Relaxed structures from a DFT study of interstitial H in amorphous In-Al oxide (In:Al = 2:1)

They can include metastable forms and reference structures, such as a clean host or a free molecule. Learned potentials proposed many of the starting structures, and made any amorphous part.

A periodic cell (Al20HIn40O90, charge +1), relaxed in r2SCAN:
151
Lattice="12.4341 0 0 0 12.4341 0 0 0 12.4341" pbc="T T T"
O 8.739 2.89 0.03
O 7.93 8.426 0.131
In 0.729 4.31 0.183
Al 6.21 7.916 0.19
O 5.385 9.447 0.298
In 4.194 2.31 0.405
O 9.607 5.981 0.354
O 7.533 11.592 0.353
O 1.835 6.085 0.45
In 0.712 0.628 0.682
O 10.639 0.95 0.697
O 6.17 1.62 0.66
O 2.895 0.656 0.881
O 11.244 3.949 0.856
Al 2.373 9.027 1.221
In 10.512 11.314 1.195
O 6.828 4.612 1.432
O 2.16 3.641 1.604
In 3.445 5.348 1.592
Al 11.765 8.076 1.61
Al 10.278 5.242 1.9
O 6.293 7.392 1.883
O 0.016 11.482 1.907
O 3.498 7.91 1.976
O 0.83 8.841 2.06
O 2.609 10.56 2.072
Al 3.594 12.008 2.086
In 8.442 8.152 2.218
O 10.401 9.067 2.153
O 5.22 11.377 2.224
In 6.853 2.736 2.35
O 11.649 6.436 2.28
O 0.234 1.79 2.43
In 10.54 2.032 2.459
O 4.683 2.794 2.479
In 7.291 11.723 2.511
In 5.165 9.252 2.57
O 8.23 1.229 2.893
O 8.903 6.219 2.885
Al 1.241 3.074 2.981
Al 0.891 10.421 2.994
O 9.472 11.333 2.989
O 9.991 3.902 3.108
O 7.175 9.627 3.142
In 6.521 5.679 3.193
O 4.324 5.797 3.41
O 3.423 0.425 3.641
O 0.27 4.308 3.683
Al 0.205 6.045 3.726
Al 3.307 7.258 3.673
Al 3.924 2.108 3.838
Al 10.261 9.943 3.916
O 1.684 6.839 3.997
O 7.003 3.833 4.191
O 11.999 9.861 4.205
O 2.371 2.788 4.297
O 4.226 8.555 4.432
O 9.245 8.553 4.493
O 1.703 10.913 4.55
O 10.639 1.596 4.768
O 7.06 11.724 4.835
In 8.895 0.438 4.865
In 11.035 3.779 4.97
O 11.352 6.045 4.992
In 9.203 6.452 4.979
O 7.085 6.749 4.975
Al 2.818 12.134 5.132
O 4.829 2.054 5.333
In 7.676 9.699 5.341
O 9.645 10.912 5.444
Al 0.528 10.07 5.715
Al 7.565 3.487 5.844
Al 1.863 2.654 5.994
O 9.187 4.308 5.978
O 7.634 1.697 6.124
O 4.189 11.49 6.055
In 5.861 0.372 6.181
O 0.141 2.93 6.227
O 2.062 0.875 6.259
In 4.064 9.349 6.355
In 11.744 1.083 6.629
Al 4.674 3.199 6.647
In 5.918 6.571 6.573
O 12.346 11.514 6.627
O 6.059 4.353 6.717
O 6.134 9.11 6.662
O 3.029 3.782 6.761
O 11.971 8.927 6.826
O 2.058 9.792 6.829
In 11.774 6.809 6.884
O 9.623 6.739 7.058
O 1.372 6.678 7.214
O 4.133 7.174 7.289
In 10.424 10.525 7.331
O 10.024 0.415 7.653
O 8.502 9.574 7.685
O 5.051 2.173 8.008
O 11.626 5.078 8.028
In 1.583 11.758 7.992
O 6.545 12.197 8.12
O 8.068 3.265 8.183
In 9.65 4.552 8.232
In 2.648 5.368 8.206
In 1.323 8.446 8.336
In 8.277 1.175 8.526
In 6.613 10.163 8.537
O 6.748 6.975 8.639
In 8.822 7.709 8.643
O 0.386 0.998 8.689
In 6.217 3.545 9.094
O 4.597 9.571 9.081
O 1.532 3.86 9.234
O 11.048 10.727 9.225
O 2.986 0.034 9.338
H 6.93 6.236 9.262
O 4.524 5.139 9.373
In 4.64 7.516 9.39
Al 12.298 4.335 9.458
O 1.465 10.212 9.488
O 2.607 7.135 9.639
In 4.942 0.746 9.651
O 10.948 3.238 9.749
O 9.172 5.846 9.799
O 12.305 7.945 9.792
In 11.229 0.218 9.857
In 1.903 1.92 10.008
O 6.788 1.657 10.084
O 9.61 8.438 10.345
O 9.391 0.958 10.44
O 7.251 10.121 10.568
In 3.234 10.524 10.555
O 6.657 4.699 10.73
O 3.829 2.204 10.768
In 11.957 9.825 10.844
O 12.369 5.405 10.898
Al 5.028 5.241 11.103
In 10.645 6.725 11.073
O 4.916 11.647 11.132
In 1.302 7.244 11.274
O 5.357 6.975 11.387
Al 8.721 9.501 11.394
O 0.084 11.888 11.407
O 0.601 2.325 11.684
In 10.648 2.596 11.701
In 7.779 1.12 11.892
O 2.314 9.122 11.911
O 10.105 10.426 11.89
Al 6.203 10.77 11.924
In 8.041 4.796 12.209
O 11.88 8.042 12.296
O 4.26 4.439 12.398

A periodic cell (Al20HIn40O90, charge +1), relaxed in HSE06:
151
Lattice="12.4341 0 0 0 12.4341 0 0 0 12.4341" pbc="T T T"
O 8.748 2.872 0.001
O 7.939 8.423 0.14
In 0.718 4.309 0.173
Al 6.223 7.917 0.183
O 9.59 5.931 0.342
O 5.4 9.444 0.293
O 7.5 11.614 0.348
In 4.179 2.328 0.427
O 1.827 6.078 0.397
O 6.156 1.678 0.626
In 0.729 0.609 0.667
O 10.657 0.973 0.728
O 2.891 0.663 0.897
O 11.25 3.926 0.873
Al 2.35 9.051 1.213
In 10.501 11.342 1.201
O 6.839 4.59 1.477
In 3.431 5.402 1.546
O 2.169 3.691 1.598
Al 11.752 8.077 1.611
Al 10.267 5.251 1.905
O 6.293 7.383 1.872
O 12.432 11.493 1.907
O 3.475 7.925 1.955
O 0.812 8.852 2.056
O 2.575 10.578 2.066
Al 3.578 12.009 2.099
In 8.434 8.165 2.226
O 10.391 9.053 2.172
O 5.19 11.351 2.233
O 11.649 6.429 2.269
O 0.313 1.792 2.414
In 10.674 2.115 2.43
In 6.816 2.713 2.374
O 4.674 2.744 2.505
In 7.255 11.7 2.503
In 5.16 9.235 2.554
O 8.121 1.181 2.897
O 8.913 6.242 2.89
Al 1.286 3.093 2.982
Al 0.871 10.432 2.994
O 9.452 11.322 2.978
O 9.993 3.91 3.114
O 7.158 9.618 3.136
In 6.505 5.677 3.202
O 4.314 5.813 3.362
Al 3.292 7.261 3.65
O 3.421 0.417 3.659
O 0.261 4.286 3.679
Al 0.198 6.025 3.711
Al 3.929 2.088 3.877
Al 10.253 9.951 3.917
O 1.679 6.814 3.97
O 6.984 3.835 4.196
O 11.991 9.874 4.212
O 2.387 2.799 4.316
O 4.21 8.554 4.405
O 9.225 8.573 4.505
O 1.694 10.917 4.548
O 10.635 1.601 4.744
In 8.884 0.449 4.802
O 7.064 11.713 4.836
In 11.026 3.779 4.982
O 11.355 6.033 4.984
In 9.204 6.473 4.979
O 7.081 6.713 4.99
Al 2.818 12.12 5.143
In 7.678 9.723 5.344
O 4.823 2.03 5.379
O 9.65 10.937 5.446
Al 0.534 10.074 5.717
Al 7.564 3.475 5.83
Al 1.863 2.643 6.005
O 9.182 4.305 5.987
O 7.644 1.691 6.102
O 4.195 11.483 6.052
In 5.88 0.347 6.177
O 0.136 2.901 6.215
O 2.068 0.866 6.264
In 4.078 9.343 6.323
In 11.73 1.067 6.608
In 5.931 6.522 6.591
O 12.357 11.515 6.637
Al 4.67 3.181 6.688
O 6.065 4.329 6.733
O 6.14 9.165 6.655
O 3.025 3.767 6.789
O 11.985 8.921 6.821
O 2.075 9.786 6.816
In 11.791 6.798 6.867
O 9.654 6.769 7.032
O 1.374 6.675 7.244
O 4.17 7.189 7.276
In 10.431 10.52 7.322
O 10.051 0.425 7.686
O 8.515 9.575 7.696
O 11.625 5.067 8.011
In 1.594 11.771 7.993
O 5.046 2.198 8.07
O 6.58 12.2 8.103
O 8.096 3.236 8.205
In 9.659 4.54 8.229
In 2.641 5.363 8.231
In 1.327 8.46 8.329
In 8.286 1.155 8.538
In 6.624 10.174 8.535
O 6.772 6.975 8.62
In 8.849 7.715 8.627
O 0.39 0.993 8.699
In 6.26 3.535 9.107
O 4.635 9.556 9.113
H 6.954 6.251 9.25
O 11.038 10.713 9.219
O 2.987 0.051 9.339
O 1.519 3.874 9.256
O 4.533 5.153 9.371
In 4.646 7.51 9.378
Al 12.284 4.35 9.462
O 1.493 10.225 9.463
O 2.615 7.144 9.634
In 4.916 0.779 9.698
O 9.2 5.869 9.745
In 11.224 0.202 9.831
O 10.944 3.253 9.762
O 12.328 7.98 9.803
In 1.881 1.928 10.01
O 6.788 1.636 10.085
O 9.402 0.947 10.45
O 9.606 8.426 10.352
In 3.248 10.511 10.531
O 7.262 10.119 10.566
O 6.672 4.7 10.732
O 3.78 2.201 10.807
In 11.928 9.827 10.849
O 12.343 5.418 10.899
Al 5.044 5.25 11.094
In 10.621 6.716 11.088
O 4.913 11.635 11.118
In 1.295 7.266 11.26
O 5.38 6.98 11.372
Al 8.722 9.493 11.397
O 0.052 11.88 11.407
O 0.595 2.325 11.691
In 10.646 2.58 11.69
In 7.762 1.124 11.895
O 2.306 9.139 11.905
O 10.094 10.418 11.918
Al 6.204 10.764 11.906
In 8.01 4.75 12.255
O 11.859 8.035 12.297
O 4.296 4.46 12.406

A periodic cell (Al20HIn40O90, charge +1), relaxed in r2SCAN:
151
Lattice="12.4341 0 0 0 12.4341 0 0 0 12.4341" pbc="T T T"
O 8.774 2.843 0.062
In 0.758 4.287 0.174
Al 6.164 7.896 0.215
O 7.856 8.528 0.197
O 9.611 6.014 0.328
O 5.276 9.396 0.277
O 7.62 11.405 0.258
In 4.242 2.272 0.385
O 1.83 6.083 0.442
In 0.74 0.643 0.677
O 10.694 0.92 0.693
O 6.22 1.488 0.672
O 11.249 3.978 0.801
O 2.905 0.654 0.894
Al 2.386 8.995 1.2
In 10.598 11.29 1.222
O 6.85 4.58 1.436
O 2.17 3.652 1.616
In 3.451 5.362 1.566
Al 11.778 8.054 1.604
Al 10.293 5.243 1.885
O 6.278 7.365 1.901
O 3.487 7.846 1.949
O 0.094 11.48 1.91
O 0.84 8.834 2.043
O 10.414 9.044 2.148
O 2.678 10.507 2.081
O 5.276 11.368 2.076
Al 3.63 11.982 2.053
In 8.436 8.124 2.242
In 6.897 2.699 2.329
O 11.668 6.42 2.281
O 0.232 1.809 2.418
In 10.535 2.013 2.445
O 4.73 2.727 2.453
In 7.331 11.701 2.47
In 5.146 9.243 2.565
O 8.29 1.201 2.852
O 8.923 6.194 2.874
Al 1.255 3.074 2.986
Al 0.928 10.391 2.997
O 9.498 11.306 2.983
O 10.032 3.891 3.089
O 7.164 9.622 3.121
In 6.497 5.634 3.201
O 4.307 5.762 3.411
O 3.488 0.367 3.627
O 0.305 4.306 3.719
Al 0.207 6.042 3.743
Al 3.302 7.232 3.671
Al 3.957 2.064 3.818
Al 10.271 9.909 3.917
O 1.672 6.861 4.018
O 7.021 3.781 4.177
O 12.009 9.839 4.196
O 2.396 2.731 4.277
O 4.201 8.565 4.391
O 9.235 8.528 4.474
O 1.708 10.896 4.55
O 10.645 1.571 4.771
O 7.062 11.745 4.766
In 8.907 0.417 4.854
In 11.052 3.761 4.968
O 11.341 6.04 4.994
In 9.191 6.419 4.984
O 7.08 6.715 4.951
Al 2.836 12.109 5.114
O 4.85 2.019 5.323
In 7.674 9.71 5.297
O 9.633 10.879 5.455
Al 0.525 10.045 5.713
Al 7.58 3.457 5.835
Al 1.882 2.629 5.978
O 9.197 4.281 5.959
O 7.659 1.665 6.138
O 4.181 11.463 6.058
In 5.864 0.327 6.171
O 2.069 0.846 6.239
O 0.158 2.891 6.212
In 4.052 9.306 6.345
In 11.747 1.052 6.628
Al 4.699 3.175 6.63
In 5.978 6.589 6.616
O 6.127 9.207 6.577
O 12.334 11.477 6.636
O 3.055 3.764 6.723
O 6.092 4.32 6.706
O 11.963 8.9 6.819
O 2.047 9.764 6.82
In 11.746 6.79 6.898
O 9.602 6.698 7.087
O 1.343 6.644 7.238
O 4.108 7.143 7.22
In 10.418 10.461 7.356
O 10.049 0.37 7.691
O 8.526 9.516 7.744
In 1.614 11.742 7.944
O 5.076 2.174 8.008
O 11.64 5.027 7.996
O 6.547 12.151 8.097
O 8.113 3.245 8.192
In 9.666 4.546 8.232
In 2.693 5.36 8.168
In 1.326 8.415 8.327
In 8.269 1.142 8.499
O 6.665 7.13 8.525
In 6.598 10.09 8.509
O 0.39 0.951 8.681
In 8.66 7.609 8.663
In 6.254 3.596 9.044
O 4.561 9.54 9.052
O 1.571 3.808 9.17
O 3.003 0.007 9.295
O 10.953 10.62 9.297
Al 12.342 4.283 9.414
O 4.548 5.109 9.376
In 4.735 7.457 9.354
O 1.432 10.193 9.463
In 4.958 0.731 9.625
O 2.652 7.146 9.615
O 10.976 3.22 9.748
In 11.224 0.148 9.821
O 9.263 5.852 9.83
O 12.246 7.924 9.791
In 1.919 1.883 9.99
O 6.809 1.618 10.052
O 9.412 0.926 10.441
In 3.227 10.489 10.503
O 9.216 8.352 10.585
O 7.13 10.176 10.564
O 3.836 2.16 10.767
O 6.64 4.489 10.836
O 0.028 5.367 10.847
In 12.061 9.837 10.879
Al 5.066 5.186 11.11
In 10.766 6.672 11.051
In 1.352 7.213 11.24
H 8.634 7.803 11.151
O 4.821 11.678 11.179
O 5.403 6.91 11.405
O 0.124 11.891 11.392
Al 8.562 9.845 11.592
O 0.628 2.316 11.673
In 10.678 2.558 11.687
In 7.8 1.099 11.844
O 2.253 9.13 11.89
O 10.167 10.412 11.906
Al 6.072 10.765 11.953
In 8.078 4.755 12.216
O 11.901 8.018 12.286
O 4.242 4.404 12.393

A periodic cell (Al20HIn40O90, charge +1), relaxed in HSE06:
151
Lattice="12.4341 0 0 0 12.4341 0 0 0 12.4341" pbc="T T T"
O 8.778 2.832 0.034
In 0.751 4.289 0.164
Al 6.173 7.905 0.209
O 7.864 8.529 0.197
O 9.602 5.98 0.311
O 5.3 9.409 0.276
O 7.601 11.437 0.263
In 4.238 2.274 0.402
O 1.845 6.067 0.394
In 0.744 0.636 0.682
O 10.688 0.932 0.713
O 6.213 1.525 0.658
O 11.257 3.976 0.801
O 2.9 0.662 0.915
Al 2.37 9.022 1.197
In 10.586 11.302 1.218
O 6.861 4.556 1.474
In 3.44 5.371 1.541
O 2.159 3.68 1.618
Al 11.772 8.055 1.603
Al 10.296 5.244 1.88
O 6.286 7.362 1.889
O 3.479 7.877 1.934
O 0.071 11.489 1.914
O 0.827 8.845 2.041
O 2.643 10.53 2.078
O 5.255 11.361 2.114
Al 3.616 11.987 2.073
In 8.436 8.131 2.24
O 10.407 9.033 2.156
O 11.675 6.416 2.27
O 0.25 1.813 2.411
In 10.571 2.027 2.45
In 6.867 2.678 2.356
O 4.718 2.69 2.477
In 7.316 11.691 2.463
In 5.148 9.239 2.551
O 8.252 1.182 2.852
O 8.938 6.21 2.872
Al 1.263 3.081 2.988
Al 0.908 10.401 3
O 9.487 11.295 2.972
O 10.041 3.889 3.083
O 7.157 9.619 3.11
In 6.489 5.635 3.202
O 4.305 5.78 3.365
O 3.472 0.364 3.647
Al 3.297 7.242 3.642
O 0.298 4.296 3.728
Al 0.207 6.031 3.733
Al 3.947 2.051 3.849
Al 10.263 9.913 3.915
O 1.677 6.841 3.99
O 7.001 3.781 4.179
O 11.999 9.848 4.205
O 2.392 2.734 4.289
O 4.201 8.563 4.371
O 9.216 8.541 4.475
O 1.697 10.895 4.553
In 8.895 0.422 4.832
O 10.632 1.569 4.758
O 7.065 11.746 4.756
In 11.045 3.758 4.968
O 11.345 6.036 4.987
In 9.194 6.434 4.978
O 7.077 6.682 4.957
Al 2.829 12.097 5.129
In 7.668 9.729 5.277
O 4.835 2 5.359
O 9.623 10.887 5.458
Al 0.526 10.047 5.719
Al 7.574 3.45 5.823
Al 1.875 2.615 5.987
O 9.194 4.274 5.958
O 4.186 11.455 6.049
O 7.656 1.664 6.123
In 5.872 0.306 6.161
O 0.145 2.859 6.202
O 2.071 0.836 6.251
In 4.068 9.301 6.318
In 11.73 1.038 6.625
In 5.978 6.535 6.615
O 6.141 9.271 6.574
O 12.336 11.477 6.645
Al 4.69 3.16 6.661
O 3.044 3.751 6.746
O 6.089 4.301 6.712
O 11.976 8.892 6.821
O 2.062 9.764 6.817
In 11.758 6.777 6.886
O 9.622 6.714 7.059
O 4.137 7.168 7.201
O 1.342 6.635 7.27
In 10.419 10.452 7.352
O 10.049 0.375 7.699
O 8.542 9.517 7.779
O 11.64 5.008 7.98
In 1.608 11.745 7.957
O 5.066 2.204 8.061
O 6.568 12.168 8.081
O 8.127 3.234 8.211
In 9.672 4.54 8.222
In 2.68 5.348 8.198
In 1.335 8.421 8.322
In 8.27 1.137 8.509
O 6.677 7.104 8.493
In 6.616 10.117 8.505
In 8.664 7.602 8.639
O 0.382 0.942 8.698
In 6.279 3.594 9.061
O 4.608 9.529 9.085
O 1.557 3.808 9.187
O 3 0.016 9.294
In 4.753 7.453 9.332
O 10.982 10.621 9.282
Al 12.329 4.291 9.418
O 4.553 5.116 9.379
O 1.46 10.195 9.456
O 2.668 7.153 9.608
In 4.935 0.761 9.656
In 11.215 0.139 9.821
O 10.971 3.233 9.77
O 9.314 5.883 9.776
O 12.281 7.947 9.81
In 1.896 1.882 9.998
O 6.802 1.61 10.059
O 9.411 0.915 10.441
In 3.25 10.476 10.486
O 9.21 8.337 10.578
O 7.156 10.189 10.558
O 3.792 2.146 10.803
O 6.661 4.527 10.827
O 0.022 5.378 10.844
In 12.063 9.844 10.876
Al 5.079 5.202 11.108
In 10.768 6.67 11.056
H 8.633 7.786 11.138
In 1.363 7.231 11.23
O 4.83 11.669 11.161
O 5.413 6.925 11.394
O 0.098 11.888 11.404
Al 8.575 9.821 11.577
O 0.622 2.311 11.684
In 10.68 2.558 11.694
In 7.792 1.101 11.845
O 2.257 9.142 11.888
O 10.163 10.409 11.913
Al 6.09 10.766 11.93
In 8.057 4.724 12.259
O 11.893 8.015 12.287
O 4.285 4.409 12.404

A periodic cell (Al20HIn40O90, charge -1), relaxed in r2SCAN:
151
Lattice="12.4341 0 0 0 12.4341 0 0 0 12.4341" pbc="T T T"
O 8.725 2.894 0.053
O 8.035 8.426 0.072
In 0.716 4.298 0.215
Al 6.315 7.9 0.157
O 5.489 9.44 0.228
In 4.206 2.26 0.329
O 9.652 5.994 0.36
O 7.583 11.618 0.353
O 1.825 6.073 0.536
In 0.693 0.634 0.695
O 10.697 0.937 0.7
O 6.163 1.593 0.707
O 2.884 0.643 0.833
O 11.236 3.93 0.902
In 10.473 11.288 1.117
Al 2.363 9.032 1.263
O 6.887 4.714 1.378
O 2.114 3.596 1.618
In 3.478 5.221 1.578
Al 11.767 8.078 1.59
O 12.42 11.46 1.843
Al 10.266 5.258 1.93
O 6.37 7.449 1.871
O 3.535 7.972 1.984
O 0.82 8.838 2.082
O 10.407 9.111 2.08
O 2.564 10.598 2.058
Al 3.561 12.034 2.083
In 8.476 8.173 2.22
O 5.179 11.393 2.237
In 6.88 2.83 2.273
O 11.637 6.469 2.325
O 4.653 2.885 2.406
O 0.217 1.768 2.501
In 10.521 2.031 2.473
In 5.204 9.266 2.518
In 7.263 11.804 2.476
O 8.26 1.303 2.858
O 8.936 6.248 2.93
O 9.486 11.388 2.941
Al 1.189 3.098 3.009
Al 0.868 10.45 2.971
O 9.967 3.906 3.125
O 7.205 9.697 3.081
In 6.584 5.746 3.208
O 4.369 5.816 3.307
O 3.317 0.529 3.582
O 0.224 4.349 3.69
Al 3.343 7.246 3.651
Al 3.897 2.198 3.782
Al 0.194 6.091 3.787
Al 10.251 10.015 3.89
O 1.714 6.843 4.002
O 6.998 3.865 4.135
O 11.977 9.926 4.155
O 2.376 2.929 4.297
O 4.26 8.56 4.41
O 9.263 8.608 4.442
O 1.694 10.931 4.529
O 7.03 11.815 4.748
In 8.889 0.481 4.842
O 10.645 1.622 4.803
In 10.996 3.827 4.994
O 7.108 6.862 4.983
O 11.371 6.098 5.094
In 9.201 6.536 5.067
Al 2.683 12.272 5.099
O 4.828 2.098 5.25
In 7.674 9.77 5.27
O 9.602 10.956 5.423
Al 0.469 10.087 5.695
Al 7.548 3.495 5.777
H 4.393 5.894 5.906
Al 1.814 2.748 5.98
O 9.153 4.323 5.991
O 4.095 11.679 5.991
O 1.858 0.984 6.146
O 7.668 1.718 6.105
In 5.857 0.43 6.172
In 3.951 9.607 6.192
O 0.093 3.037 6.271
In 5.641 6.976 6.455
O 6.053 9.357 6.496
In 11.804 1.101 6.631
Al 4.704 3.179 6.623
O 12.277 11.525 6.563
O 11.865 8.914 6.689
O 3.043 3.717 6.827
O 6.185 4.149 6.792
O 1.925 9.858 6.837
In 11.809 6.861 7.051
O 9.63 6.69 7.175
O 1.421 6.493 7.305
In 10.408 10.467 7.326
O 3.872 7.951 7.523
O 10.067 0.346 7.73
O 8.529 9.514 7.659
O 5.06 2.046 7.926
O 6.575 12.119 8.047
In 9.633 4.572 8.245
O 11.6 5.109 8.16
In 1.3 11.522 8.205
In 1.792 8.268 8.317
O 8.237 3.145 8.365
In 2.681 5.185 8.355
O 6.564 7.29 8.372
In 8.28 1.07 8.545
In 6.633 10.07 8.489
O 0.356 0.96 8.696
In 8.575 7.565 8.687
In 6.297 3.536 8.958
O 11.494 10.739 9.062
O 1.501 3.746 9.306
O 4.624 5.061 9.302
O 2.923 12.352 9.336
Al 12.289 4.276 9.521
In 4.773 7.539 9.459
O 4.845 9.607 9.535
In 4.902 0.694 9.581
O 1.677 9.973 9.575
O 0.038 7.868 9.723
O 10.972 3.16 9.8
O 2.778 6.904 9.803
In 11.189 0.177 9.876
O 6.759 1.555 10.03
In 1.856 1.782 10.042
O 9.088 5.743 9.951
O 9.664 8.401 10.204
O 9.377 0.882 10.49
O 7.411 10.205 10.523
O 3.791 2.129 10.716
In 3.34 10.541 10.699
O 6.586 4.314 10.841
In 12.152 9.767 10.783
O 12.374 5.369 10.941
In 10.678 6.722 11.035
Al 5.078 5.136 11.061
O 4.98 11.766 11.239
In 1.362 7.19 11.303
Al 8.83 9.473 11.303
O 0.205 11.896 11.332
O 5.539 6.839 11.407
O 0.597 2.309 11.726
In 10.635 2.574 11.738
O 10.229 10.425 11.743
Al 6.3 10.774 11.844
In 7.721 1.158 11.854
O 2.326 9.099 11.965
In 8.1 4.837 12.073
O 4.146 4.385 12.292
O 11.913 8.03 12.268

A periodic cell (Al20HIn40O90, charge -1), relaxed in HSE06:
151
Lattice="12.4341 0 0 0 12.4341 0 0 0 12.4341" pbc="T T T"
O 8.751 2.882 0.046
Al 6.305 7.909 0.14
O 8.016 8.438 0.092
In 0.692 4.319 0.201
O 5.477 9.442 0.229
In 4.183 2.334 0.417
O 9.594 5.98 0.386
O 1.781 6.099 0.441
O 7.552 11.644 0.363
In 0.7 0.639 0.697
O 10.693 0.946 0.73
O 6.152 1.661 0.675
O 2.874 0.686 0.891
O 11.225 3.952 0.878
In 10.489 11.298 1.143
Al 2.34 9.067 1.205
O 6.899 4.661 1.442
In 3.417 5.392 1.517
O 2.128 3.701 1.63
Al 11.758 8.069 1.572
O 6.35 7.424 1.846
Al 10.26 5.263 1.939
O 3.489 7.963 1.92
O 12.418 11.494 1.872
O 0.801 8.865 2.035
O 2.56 10.603 2.043
O 10.401 9.068 2.126
Al 3.572 12.029 2.081
In 8.464 8.161 2.211
O 5.186 11.373 2.209
In 6.855 2.784 2.328
O 11.645 6.455 2.312
O 0.245 1.823 2.462
In 10.56 2.055 2.469
O 4.674 2.805 2.484
In 5.197 9.254 2.485
In 7.267 11.763 2.482
O 8.246 1.269 2.843
O 8.93 6.256 2.948
Al 1.232 3.124 3.012
Al 0.858 10.45 2.968
O 9.479 11.347 2.951
O 10.008 3.911 3.133
O 7.193 9.66 3.083
In 6.548 5.729 3.208
O 4.34 5.85 3.268
O 3.382 0.471 3.616
Al 3.323 7.281 3.622
O 0.264 4.349 3.735
Al 0.19 6.091 3.781
Al 3.916 2.139 3.851
Al 10.248 9.978 3.903
O 1.699 6.867 3.968
O 6.981 3.857 4.159
O 11.979 9.91 4.171
O 2.368 2.832 4.327
O 4.242 8.604 4.333
O 9.236 8.595 4.486
O 1.67 10.951 4.513
O 7.053 11.803 4.718
In 8.89 0.47 4.811
O 10.637 1.608 4.771
In 11.023 3.817 5.002
O 7.057 6.768 5.023
O 11.363 6.09 5.079
In 9.173 6.516 5.073
Al 2.751 12.194 5.101
O 4.814 2.045 5.344
In 7.675 9.768 5.278
O 9.616 10.949 5.447
Al 0.494 10.086 5.701
Al 7.561 3.475 5.784
H 4.235 5.737 5.825
Al 1.832 2.651 6.016
O 9.169 4.308 5.979
O 4.137 11.611 6.016
O 7.658 1.706 6.058
In 5.895 0.365 6.168
O 1.967 0.879 6.233
O 0.107 2.922 6.245
In 4.067 9.504 6.197
In 5.632 6.515 6.504
In 11.732 1.057 6.626
O 6.112 9.554 6.557
O 12.311 11.507 6.625
Al 4.687 3.156 6.689
O 11.917 8.906 6.711
O 6.167 4.181 6.786
O 2.013 9.85 6.768
O 3.014 3.668 6.868
In 11.806 6.847 7.02
O 9.643 6.69 7.161
O 1.405 6.538 7.325
In 10.419 10.401 7.328
O 3.942 7.812 7.434
O 10.071 0.404 7.737
O 8.533 9.478 7.701
O 5.076 2.138 8.049
In 1.572 11.702 8.002
O 11.618 5.06 8.086
O 6.657 12.208 8.056
In 9.647 4.57 8.232
O 8.216 3.165 8.292
In 2.658 5.225 8.345
O 6.573 7.069 8.313
In 1.772 8.339 8.289
In 6.685 10.18 8.506
In 8.308 1.11 8.591
O 0.404 0.947 8.698
In 8.547 7.536 8.668
In 6.33 3.587 8.992
O 11.154 10.689 9.181
O 3.003 0.021 9.329
O 1.497 3.799 9.335
O 4.591 5.069 9.304
In 4.806 7.553 9.373
O 4.846 9.616 9.429
O 1.66 10.137 9.438
Al 12.272 4.302 9.509
In 4.917 0.81 9.704
O 0.086 7.976 9.7
In 11.214 0.176 9.821
O 10.98 3.171 9.801
O 2.785 6.989 9.759
O 9.118 5.724 9.907
O 6.799 1.604 10.082
In 1.846 1.835 10.057
O 9.59 8.339 10.234
O 9.417 0.903 10.508
O 7.398 10.21 10.547
In 3.34 10.547 10.597
O 3.74 2.171 10.823
O 6.592 4.408 10.836
In 12.136 9.817 10.757
O 12.329 5.411 10.911
Al 5.062 5.192 11.051
In 10.608 6.705 11.085
In 1.33 7.231 11.237
O 4.967 11.736 11.211
Al 8.823 9.466 11.314
O 0.154 11.903 11.349
O 5.519 6.896 11.361
O 0.592 2.326 11.739
In 10.645 2.555 11.726
O 10.217 10.363 11.834
In 7.74 1.159 11.892
O 2.285 9.167 11.903
Al 6.286 10.782 11.862
In 8.061 4.787 12.153
O 4.202 4.46 12.343
O 11.882 8.008 12.25
